| Crystal | Space group | System | Method | Remark | Result |
|---|---|---|---|---|---|
| intermetallic TiRh3 | - | film with its surfaces parallel to the (111) planes, thickness t ≈ 13 Å | rVV10 | - | density of states within about 0.2 eV of the Fermi level 1.020 states/eV per atom |
| intermetallic Nb2PtGa3 | No. 194 | (10-10) facet, 8.9-Å-thick slab | DFT (r2SCAN) | - | density of states within about 0.2 eV of the Fermi level 0.708 states/eV per atom |
| VTlF2 (vanadium thallium fluoride) | No. 166 | (11-20) facet, 4.9-Å-thick slab | hybrid DFT (HSE06) | - | density of states within about 0.2 eV of the Fermi level 0.243 states/eV per atom; spin polarisation near the Fermi level 51.30 %; largest spin moment on one atom 2.430 μB |
| MgIn2P2 (magnesium indium phosphide) | No. 194 | (10-10) facet, 10.2-Å-thick slab | DFT (r2SCAN) | - | density of states within about 0.2 eV of the Fermi level 0.576 states/eV per atom |
| intermetallic ZrGa2Al3 | No. 15 | (001) facet, 3.9-Å-thick slab | DFT-PBEsol | - | density of states within about 0.2 eV of the Fermi level 0.424 states/eV per atom |
| intermetallic Mg4Cu2Zn | No. 166 | (0001) facet, 7.0-Å-thick slab | hybrid DFT (HSE06) | doubtful | density of states within about 0.2 eV of the Fermi level 0.330 states/eV per atom |
| intermetallic Pt8In | No. 139 | (100) facet, 4.2-Å-thick slab | DFT-PBEsol | - | density of states within about 0.2 eV of the Fermi level 2.050 states/eV per atom |
| intermetallic Ag5Sn | No. 12 | (100) facet, 9.5-Å-thick slab | r2SCAN+SOC | doubtful | density of states within about 0.2 eV of the Fermi level 0.339 states/eV per atom |
| intermetallic TiNb2Cu | No. 99 | (110) facet, 4.6-Å-thick slab | r2SCAN+rVV10 | - | density of states within about 0.2 eV of the Fermi level 1.028 states/eV per atom |
| VNiGe (vanadium nickel germanide) | No. 62 | (010) facet, 3.6-Å-thick slab | DFT (r2SCAN) | - | density of states within about 0.2 eV of the Fermi level 0.649 states/eV per atom |
| W2RuNi2Si4 (tungsten ruthenium nickel silicide) | No. 156 | (11-20) facet, 5.9-Å-thick slab | hybrid DFT (HSE06) | - | density of states within about 0.2 eV of the Fermi level 0.366 states/eV per atom |
| intermetallic In6Ga2Bi | No. 12 | (100) facet, 9.6-Å-thick slab | DFT-PBEsol | doubtful | density of states within about 0.2 eV of the Fermi level 0.409 states/eV per atom |
| CoCrAs2 (cobalt chromium arsenide) | No. 31 | (010) facet, 10.7-Å-thick slab | HISS | - | density of states within about 0.2 eV of the Fermi level 0.192 states/eV per atom; spin polarisation near the Fermi level 34.86 %; largest spin moment on one atom 3.677 μB |
| intermetallic BaAu2Al3 | No. 12 | (110) facet, 12.5-Å-thick slab | DFT-PBEsol | - | density of states within about 0.2 eV of the Fermi level 0.485 states/eV per atom |
| PdGaO2 (palladium gallium oxide) | No. 166 | (10-10) facet, 8.4-Å-thick slab | DFT-PBEsol | - | density of states within about 0.2 eV of the Fermi level 0.487 states/eV per atom |
| intermetallic AgCuAl | No. 11 | (010) facet, 8.8-Å-thick slab | vdW-DF-C09 | doubtful | density of states within about 0.2 eV of the Fermi level 0.332 states/eV per atom |
| intermetallic Ir2Rh3 | No. 11 | (010) facet, 7.6-Å-thick slab | r2SCAN+SOC | - | density of states within about 0.2 eV of the Fermi level 1.582 states/eV per atom |
| intermetallic WZnAl2 | No. 119 | - | SCAN+rVV10 | - | density of states within about 0.2 eV of the Fermi level 0.115 states/eV per atom |
| intermetallic Sc3Ru2Cu | No. 123 | (110) facet, 4.5-Å-thick slab | r2SCAN+rVV10 | - | density of states within about 0.2 eV of the Fermi level 0.829 states/eV per atom |
| potassium hexabromoiridate(IV) | No. 12 | (001) facet, 11.9-Å-thick slab | DFT-PBEsol | - | density of states within about 0.2 eV of the Fermi level 0.782 states/eV per atom; spin polarisation near the Fermi level -46.19 %; largest spin moment on one atom 0.499 μB |
| intermetallic MgAu2Bi | No. 123 | (110) facet, 12.1-Å-thick slab | BEEF-vdW | doubtful | density of states within about 0.2 eV of the Fermi level 0.323 states/eV per atom |
| intermetallic Mg2Ru2Sn | No. 127 | (100) facet, 9.9-Å-thick slab | SG4 | - | density of states within about 0.2 eV of the Fermi level 0.958 states/eV per atom |
| Ba2Pd6AlSb | R-3m | (11-20) surface, 10.3 Å film | r2SCAN+SOC | doubtful: the cell's symmetry or starting geometry may have kept it from a lower structure | density of states within about 0.2 eV of the Fermi level 0.473 states/eV per atom |
| Sc4TiSb5 (scandium titanium antimonide) | No. 139 | - | r2SCAN+D3(BJ)-ATM+SOC | - | density of states within about 0.2 eV of the Fermi level 0.380 states/eV per atom |
| intermetallic BaNiGa2 | No. 166 | (11-20) facet, 4.1-Å-thick slab | DFT (r2SCAN) | - | density of states within about 0.2 eV of the Fermi level 0.819 states/eV per atom |
| L12 DyAl3 | - | (111) facet, 4.9-Å-thick slab | DFT (r2SCAN) | - | density of states within about 0.2 eV of the Fermi level 2.017 states/eV per atom; spin polarisation near the Fermi level -68.06 %; largest spin moment on one atom 4.684 μB |
| cobalt(II) selenide | No. 166 | free-standing 2D crystal, 1 monolayer | rVV10 | - | density of states within about 0.2 eV of the Fermi level 1.005 states/eV per atom |
| YScGe2 | Pmc21 | (010) surface, 16.7 Å film | DFT-PBEsol | - | density of states within about 0.2 eV of the Fermi level 0.658 states/eV per atom |
| ScHf3Te8 (scandium hafnium telluride) | No. 12 | free-standing 2D crystal, 2-layer | HISS | - | density of states within about 0.2 eV of the Fermi level 0.185 states/eV per atom |
| Ir2NiO6 (iridium nickel oxide) | No. 136 | (100) facet, 4.4-Å-thick slab | DFT (r2SCAN) | - | density of states within about 0.2 eV of the Fermi level 0.362 states/eV per atom; spin polarisation near the Fermi level 19.04 %; largest spin moment on one atom 1.503 μB |
| intermetallic Pd3Cu2In | No. 65 | (010) facet, 12.3-Å-thick slab | DFT-PBEsol | - | density of states within about 0.2 eV of the Fermi level 0.283 states/eV per atom |
| Sr3Bi2O (strontium bismuth oxide) | No. 63 | (110) facet, 7.5-Å-thick slab | hybrid DFT (HSE06) | doubtful | density of states within about 0.2 eV of the Fermi level 0.203 states/eV per atom |